Calculated properties

Formula, Space group, Theory, Remark, m_e* [m₀]
Pb3ZrTi2O9, Cmm2, DFT-PBEsol, doubtful, 1.04